Computed values

When an O atom (neighbours Ga at 1.87 Å (which has 4 O), In at 2.11 Å (5 O), In at 2.22 Å (5 O)) in amorphous In-Ga-Zn oxide (In:Ga:Zn = 10:1:1) (defect-free, quenched sample 1, 1 eV broadening, energy scale calibrated to ZnO's measured peak) is calculated with r²SCAN with a full core hole (remark: such values missed their lab check; a learned potential made the glass), the O K-edge absorption onset at a cross section of 0.25 Mb is 531.61 eV, the E_centroid (O K-edge XAS, 528–548 eV) is 538.14 eV, the E_peak (O K-edge XAS, peak 1 of 2) is 532.9 eV and the E_peak (O K-edge XAS, 2nd of 2 peaks) is 540.1 eV.
When the elementary step CHNH* → CH* + NH* on Al3Sc(111) with mixed Al/Sc termination is calculated with rev-vdW-DF2 (remark: this method missed its lab check), the forward barrier E_a,fwd, referenced to the adsorbed reactant is 0.75 eV.
We ran r²SCAN+rVV10 on the ligand transfer F* + AlCl(CH3)2 → Cl* + AlF(CH3)2, which hands Cl to a top Si atom (originally bonded to 3 O and 1 F) on a-SiO2 with 4.1 F/nm² (1.45 nm² surface cell) (remark: this method missed its lab check on barriers; a higher saddle may lie on the way; one patch of a glass that a learned potential made) and found that its activation energy from the adsorbed state is 1.04 eV, its transition state energy with respect to the separated reactants is 0.24 eV and its E_a,overall (largest rise from any state to a later one, incl. desorption) is 1.15 eV.
We ran ωB97M-V//ωB97X-D3(BJ) on the gas-phase dissociative electron attachment e⁻ + Mo(C2H4)(CO)3 → Mo(CO)3⁻ + C2H4 (remark: not checked against measurements) and found that its thermochemical threshold E_th(0 K) is 0.17 eV.
We ran r²SCAN molecular dynamics on one impact of a neutral 5 eV F atom on p(2×2) asymmetric-dimer model of clean Si(100) (normal incidence, impact parameters 1.79 Å to top-layer Si and 0.84 Å to Si at depth 1.4 Å, slab at 0 K, depth measured from the topmost host atom, positive inward) (remark: the total energy wasn't well conserved; one trajectory, not a mean) and found that its E_kin of the projectile at 39.1 fs is 4.80 eV, its E_kin of the projectile at 48.7 fs is 3.72 eV, its E_kin of the projectile at 71.9 fs is 1.87 eV, its E_kin of the projectile at 105.4 fs is 1.00 eV, its E_kin of the projectile at 171.1 fs is 0.36 eV and its E_kin of the projectile at 243.1 fs is 0.22 eV.
When Ni2Si (space group Pnma) (0.2 at% Si above stoichiometry) is calculated with r²SCAN + transition-state theory with r²SCAN vibrations (remark: this method missed its lab check on diffusion in compounds; a lower path may exist), the E_a of the net-transport (non-tracer) diffusivity of Ni along a at 300 °C is 1.38 eV, the log10 of the mass-transport (non-tracer) diffusion coefficient of Ni along the a axis in cm²/s at 100 °C is -22.7, the log10 of the mass-transport (non-tracer) diffusion coefficient of Ni along the a axis in cm²/s at 300 °C is -16.1, the log10 of the mass-transport (non-tracer) diffusion coefficient of Ni along the a axis in cm²/s at 400 °C is -14.3, the a-axis diffusion prefactor D_0 for net transport of nickel, not tracer is 0.0001 cm²/s and the activation volume ΔV* of the net-transport diffusion coefficient of Ni along a (not the tracer coefficient) is 0.47 atomic volumes.
We ran ωB97M-V/SMD//B3LYP-D4 with 12 explicit outer waters plus a DLPNO-CCSD(T) correction found without them on the aqueous conversion of [Ti(OH)4(H2O)2] and C6H6O3 into [Ti(C6H5O3)(OH)3(H2O)] with elimination of 2 H2O (ligand, in any protonation state: maltolate) (remark: not checked against measurements, and ωB97M-V/SMD's mean absolute error on binding constants is 1.8 log units) and found that its log K at 25 °C is 12.5.
When the reaction B-O + H2O → B-OH + H-O of one molecule with one B-O bond in BSG (Si30B8O72, B:Si = 4:15) (B–O scission at a site chosen as representative, 1.36 Å bond, target B bound to 3 O, leaving-group O shared by 1 B and 1 Si with a bridging angle of 125°) is calculated with rev-vdW-DF2 on r²SCAN+rVV10 geometries (remark: barely checked against measurements; the glass is a bond-switching model; probably about 0.2 eV too low, to judge by coupled cluster on molecules), the E_TS (vs. free gas + empty glass) is 0.71 eV and the reaction barrier measured from the molecule's most stable state beside the bond is 1.08 eV.